{"compound": "cubic NiRh₃(100) surface", "space_group": "Pm3̄m", "method": "r2SCAN", "surface energy [J m⁻²]": 2.55}
{"compound": "orthorhombic TbIr₂P(110) surface", "space_group": "Pnma", "method": "r2SCAN", "remark": "perhaps lowered by a distortion", "surface energy [J m⁻²]": 1.31}
{"compound": "tetragonal RbLi₄AsI₂", "space_group": "P4/mmm", "method": "HISS", "HISS-predicted energy gap [eV]": 2.62, "calculated difference between the lowest direct and fundamental band gaps (E_dir − Eg) in HISS [eV]": 0.38}
{"compound": "CrB-type HfAl(041) surface", "method": "r2SCAN", "workfunction [eV]": 4.42}
{"compound": "monoclinic Pd₉Zn₉Si₂", "space_group": "P2₁/c", "method": "PBEsol", "cell volume per atom [Å³/atom]": 14.3}
{"compound": "tetragonal BaSr₃Ga₂Nb₂O₁₂", "space_group": "P4₂/mcm", "method": "HSE06", "calculated Eg [eV]": 4.84}
{"compound": "monoclinic SrPb₂In₂O₈", "space_group": "P2₁/m", "method": "HSE06", "calculated direct gap Eg^dir [eV]": 1.39}
{"compound": "Er8Os5Cu3", "space_group": "P4/mmm", "method": "r2SCAN", "cell volume per atom [Å³/atom]": 19.2}
{"compound": "monoclinic CoNbO₄", "space_group": "P2/c", "method": "r2SCAN", "shear modulus of elasticity [GPa]": 81, "elastic modulus (E) [GPa]": 218}
{"compound": "WSi2N4", "space_group": "R3m", "method": "r2SCAN+rVV10", "shear modulus of elasticity [GPa]": 102, "elastic modulus (E) [GPa]": 247}
{"compound": "rhombohedral Nb₆Co₃NiSi₂", "space_group": "R3̄m", "method": "r2SCAN", "maximum local magnetic moment [μB]": 1.22, "μ0M [T]": 0.26, "magnitude of the spin polarisation P at the Fermi energy [%]": 5, "energy gain of the FM state over the most stable alternative spin configuration [meV per magnetic atom]": 6}
{"compound": "tetragonal AgCdZnAlS₄(103) surface", "space_group": "I4̄", "method": "r2SCAN+rVV10", "surface energy [J m⁻²]": 0.73}
{"compound": "hexagonal BiCl₃", "space_group": "P6₃/mmc", "method": "r2SCAN+D4", "ΔHf [eV/atom]": -1.11, "observed": "BiCl3 (phase not stated): formation enthalpy = -379.1 kJ/mol (298 K)"}
{"compound": "orthorhombic Ta₃Be₂Si(113) surface", "space_group": "Cmcm", "method": "LDA", "workfunction [eV]": 4.87}
{"compound": "cubic Zr₇MoN₈", "space_group": "Fm3̄m", "method": "r2SCAN", "ΔHf [eV/atom]": -1.73}
{"compound": "orthorhombic Cu₂O₃(111) surface", "space_group": "Fdd2", "system": "alternative termination", "method": "r2SCAN+U+rVV10", "remark": "may be polar", "surface energy [J m⁻²]": 1.05}
{"compound": "orthorhombic Si₂Se₃S", "space_group": "I2₁2₁2₁", "method": "r2SCAN+rVV10", "density [g/cm^3]": 3.74, "energy relative to competing phases [meV atom⁻¹]": 28, "cohesive energy (E_coh) [eV/atom]": 4.00}
{"compound": "monoclinic KBa₅BiZn₃Ge₅O₁₉(O₂)", "space_group": "P2₁", "method": "r2SCAN", "ΔHf [eV/atom]": -2.15}
{"compound": "ScInSe3", "space_group": "Cmc21", "method": "rev-vdW-DF2", "density [g/cm^3]": 5.15, "energy relative to competing phases [meV atom⁻¹]": 59}
{"compound": "tetragonal K₃ZnH₅(112) surface", "space_group": "I4/mcm", "method": "r2SCAN", "remark": "perhaps lowered by a distortion", "surface energy [J m⁻²]": 0.30}
{"compound": "triclinic Sn₈W₈O₃₃", "space_group": "P1", "method": "r2SCAN+U", "remark": "the crystal is unstable", "decomposition energy per O₂ released [eV per molecule]": 4.19}
{"compound": "Sc3Hf6Ti3AsTe23", "space_group": "P31m", "system": "(0001) surface", "method": "r2SCAN", "surface energy [J m⁻²]": 0.07}
{"compound": "Ba2Sr4Hf3O10S2", "space_group": "Cmce", "method": "r2SCAN", "density [g/cm^3]": 6.38, "energy relative to competing phases [meV atom⁻¹]": 15, "cohesive energy (E_coh) [eV/atom]": 6.43}
{"compound": "cation-ordered orthorhombic ZnTiN₂", "method": "r2SCAN+rVV10", "cell volume per atom [Å³/atom]": 11.9}